With GFN1-xTB (tight binding), we obtain for ordered Ge<sub>0.5</sub>Si<sub>4.5</sub>C<sub>2</sub> in Cm (+1.5% (100) biaxial strain) a computed band gap of 0.00 eV. Calculations on TaIrS<sub>4</sub> in Pmn2<sub>1</sub> (+0.8% (001) biaxial strain) with HSE06@PBE (remark: doubtful: the step to a band edge, which was taken from another method's bands, may not hold here) yield a computed band gap of 1.08 eV. With PBEsol+D3, we obtain for InSbSeTe<sub>2</sub> in R3m (under uniaxial strain of +1.5% in the [1-100] direction, other dimensions fixed) a computed band gap of 0.00 eV. Calculations on spinel ZnNi<sub>2</sub>O<sub>4</sub> with LDA yield a computed band gap of 0.00 eV. Calculations on MgCdHgSe<sub>3</sub> in P3m1 (-1.6% (11-20) biaxial strain) with HSE06@PBE yield a computed band gap of 1.02 eV. Calculations on ordered In<sub>0.5</sub>Ga<sub>0.25</sub>Al<sub>0.25</sub>As<sub>0.5</sub>P<sub>0.5</sub> in Pmm2 (+3% shear, axes [100] and [010]) with LDA yield a computed band gap of 0.68 eV. With LAK, we obtain for Cd<sub>3</sub>Sn<sub>5</sub>Se<sub>8</sub> in Fmm2 a computed band gap of 0.00 eV. Calculations on SnHfO<sub>4</sub> in P-42<sub>1</sub>m with LAK yield a computed band gap of 3.47 eV. Calculations on Co<sub>5</sub>Mo<sub>3</sub> in R32 (in the W<sub>5</sub>Mo<sub>3</sub> lattice) with AM05 yield a computed band gap of 0.00 eV. Calculations on Sr<sub>4</sub>In<sub>2</sub>PN in Amm2 ([100] axis strained uniaxially by +1%) with PBE yield a computed band gap of 0.00 eV. Calculations on NbAl in Cmmm with PBE yield a computed band gap of 0.00 eV. With WC, we obtain for BaCu3Ga4 in P4/mmm (+1.5% biaxial strain in the (001) plane, other dimensions held) a computed band gap of 0.00 eV. Calculations on Si2GeO6 in C222 (-2% biaxial strain in the (010) plane) with HSE06@PBE yield a computed band gap of 6.69 eV. Calculations on ScInN2 in P3m1 with PBE0 yield a computed band gap of 3.00 eV. Calculations on ordered SnS<sub>0.5</sub>Se<sub>1.5</sub> in Pm ([001] axis strained uniaxially by +0.8%) with SCAN (remark: doubtful: the k-points may have missed a band edge, or a crossing of bands) yield a computed band gap of 0.77 eV. Calculations on Ba<sub>2</sub>SnTiO<sub>6</sub> in Pmm2 with HSEsol yield a computed band gap of 3.72 eV.